{"formula": "FeMnTi2", "sg": "P4/mmm", "xc": "vdW-DF-C09", "DOS near EF (about ±0.2 eV) [states/eV per atom]": 0.667, "average Fermi velocity [10⁵ m/s]": 3.871, "spin polarization P close to the Fermi level [%]": -27.94, "largest on-site spin moment [μ_B]": 0.591}
{"formula": "AlGa2InO6", "sg": "R3", "case": "biaxially strained by -0.5% in the (0001) plane", "xc": "PBE0@PBE", "calculated minimum vertical band gap [eV]": 4.923}
{"formula": "Ni3Sb2Sn2", "sg": "Cm", "xc": "DFT (PBEsol)", "formation enthalpy [eV per atom]": -0.26}
{"formula": "α-C2SiTi3", "case": "biaxially strained by +1.5% in the (11-20) plane, cell otherwise fixed", "xc": "DFT (PBE)", "DOS near EF (about ±0.4 eV) [states/eV per atom]": 0.328, "strain energy Es [meV/atom]": 7.244, "average in-plane stress (σxx + σyy)/2 (tensile > 0) [GPa]": 6.300}
{"formula": "O8Si3W", "sg": "C2", "xc": "r2SCAN meta-GGA", "remark": "doubtful: a missing or small moment may come from starting with too little spin, or none", "mh* (harmonic average over directions) [mₑ]": 6.914}
{"formula": "GeO8SiSn2", "sg": "Immm", "xc": "DFT (PBE)", "electron effective mass [mₑ]": 0.21}
{"formula": "AlGaP2", "sg": "P3m1", "xc": "DFT-LDA", "average volume per atom [Å3/atom]": 20.1}
{"formula": "1T-Se2Sn", "sg": "P-3m1", "case": "strained +5.4% in shear between [1-100] and [0001]", "xc": "PBEsol+D3", "calculated band gap Eg [eV]": 0.16, "expt.": "unstrained Se2Sn (P-3m1): band gap = 1.02 eV"}
{"formula": "CaAl2Si2-type As2BaCd2", "xc": "DFT (PBEsol)", "lowest zone-center optical phonon frequency (negative if imaginary) [1/cm]": 55.27}
{"formula": "SSeZn2", "sg": "P3m1", "xc": "DFT (PBE)", "calculated band gap Eg [eV]": 1.31}
{"formula": "AgCu4NiSn2", "sg": "Amm2", "xc": "DFT (PBE)", "remark": "doubtful: it includes the strain energy of another functional's geometry", "formation enthalpy [eV per atom]": 0.04}
{"formula": "CaZnO2", "sg": "Cmmm", "xc": "MACE-MPA-0 (machine-learned potential)", "remark": "without LO-TO splitting", "highest optical phonon frequency at Γ [1/cm]": 525}
{"formula": "Fe3CoNi8", "sg": "Pmmm", "xc": "EAM (force field)", "K0 [GPa]": 160}
{"formula": "CaO6Ru2Sr", "sg": "I-42m", "case": "uniaxial [100] strain of -3%", "xc": "DFT (PBE)", "DOS near EF (about ±0.2 eV) [states/eV per atom]": 0.443, "spin polarization P close to the Fermi level [%]": -44.80, "largest on-site spin moment [μ_B]": 1.331, "strain energy Es [meV/atom]": 5.887, "σ (uniaxial, tension positive) [GPa]": -5.084}
{"formula": "Co3PdPt3", "sg": "R3", "xc": "PET-OMat-S (machine-learned potential)", "c44 [GPa]": 57.15}
{"formula": "Mg2SSe", "sg": "P3m1", "case": "+2% strain along [0001], no Poisson relaxation", "xc": "DFT (PBEsol)", "remark": "without LO-TO splitting", "highest optical phonon frequency at Γ [1/cm]": 321}
{"formula": "CoIr", "sg": "R-3m", "case": "biaxially strained by +1% in the (0001) plane", "xc": "MACE-MPA-0 (machine-learned potential)", "average volume per atom [Å3/atom]": 13.2}
{"formula": "Hg2S2SeZn", "sg": "Imm2", "xc": "Stillinger-Weber (force field)", "G_VRH [GPa]": 26.46, "polycrystalline Young's modulus (Hill) [GPa]": 70.45}
{"formula": "O5SnW", "sg": "I4mm", "case": "under 20 GPa pressure", "xc": "DFT (PBEsol)", "volumetric change [%]": -21.54}
{"formula": "BrCrS", "case": "2D slab, uniaxially strained in-plane by +1.2%, normal to a shortest lattice vector", "xc": "r2SCAN meta-GGA", "largest on-site spin moment [μ_B]": 3.067, "strain energy Es [meV/atom]": 1.297, "σ2D (uniaxial, tensile positive) [N/m]": 1.273}
{"formula": "Ga3InN4", "sg": "P3m1", "xc": "r2SCAN meta-GGA", "K0 [GPa]": 176}
{"formula": "Ge2O8SiZr", "sg": "C2/m", "xc": "DFT-LDA", "average volume per atom [Å3/atom]": 9.5}
{"formula": "HfO8Sn3", "sg": "P-42m", "case": "under 6 GPa pressure", "xc": "HSE06@PBE", "calculated band gap Eg [eV]": 3.59}
{"formula": "CsMn2P2", "sg": "I4/mmm", "case": "collinear AFM, moments changing sign from one (100) plane to the next", "xc": "r2SCAN meta-GGA", "remark": "doubtful: it includes the strain energy of another functional's geometry", "energy relative to the FM-initialized state [meV per Mn atom]": -137.5}